First-principles data

GaAl2B5N8 (Pm) / PBE0 / computed energy gap: 6.1 eV
orthorhombic lead difluoride, (001)-oriented surface, 7.8 Å thick / HSE06@PBE / computed minimum vertical band gap: 5.872 eV [lab value: bulk PbF2 (CaF2 type, Fm-3m): band gap = 5.0 eV (approximate)]
NaCu4Sb2 (R-3m, rhombohedral), (11-20)-oriented surface, 6.4 Å thick / r²SCAN (remark: doubtful: it includes the strain energy of another functional's geometry) / γ_surf: 0.7 J m⁻²
CoNi3B2 (Fmm2, orthorhombic), (110)-oriented surface, 7.2 Å thick / GGA-PBEsol / density of states within about 0.2 eV of the Fermi energy: 0.888 states/eV per atom / spin polarization P close to the Fermi level: -30.76 % / largest single-site spin moment (m_max): 0.976 μ_B
LiAgBiNbO6 (R3, rhombohedral) / r²SCAN (remark: doubtful: it includes the strain energy of another functional's geometry) / alloy formation enthalpy from the R3 parent compounds Li2BiNbO6 and Ag2BiNbO6: 6.902 meV atom⁻¹
BaTeO4 (I41/a) / GGA-PBEsol / density ρ: 5.468 g/cm³ / ⟨d_NN⟩: 1.987 Å / lattice parameter along the a axis: 5.672 Å / cell length c: 12.42 Å
GaAlN2, (11-20)-oriented film, t ≈ 8 Å, outermost Ga atoms replaced with B / RPBE / CBM depth below vacuum: 2.9 eV
LiOsO3 (R-3c) / SevenNet-0 (machine-learned potential) / formation enthalpy: -1.3 eV/atom
Sc2AlInN4 (Cmmm) / SCAN / V/N: 11 Å³ per atom
palladium silicide (Pd2Si) (P31m, trigonal), neutral H(i) defect, simulation box of 27 atoms / r²SCAN / density of states within about 0.4 eV of the Fermi energy: 0.143 states/eV per atom
In6P5As (P3m1), Se substituting for P (site 5 of 5), 1 in 15 / PBE+D3 (remark: doubtful: it includes the strain energy of another functional's geometry) / energy of substitution: 0.1 eV
TaMoN2, (10-10) film, about 7 Å thick, with As for the outermost N / LDA (VWN) / density of states within about 0.2 eV of the Fermi energy: 0.580 states/eV per atom
GaAlNP (P3m1, trigonal) / SevenNet-l3i5 (machine-learned potential) / V/N: 15 Å³ per atom
Sn2GeSeTe2 (P21/m, monoclinic) / GGA-PBE / formation enthalpy: -0.2 eV/atom
HfNb3N4 (Imm2, orthorhombic), neutral Nb(Hf) defect, 32-atom supercell, referenced to the pure elements / PET-MAD-S 1.6 (machine-learned potential) / formation enthalpy: 1.3 eV
Mn4Ru2SiGe (P-4m2, tetragonal) / GGA-PBE (remark: doubtful: the average over energy may be far from the value at the Fermi level itself, and can even change the other way) / spin polarization P close to the Fermi level: 77.07 %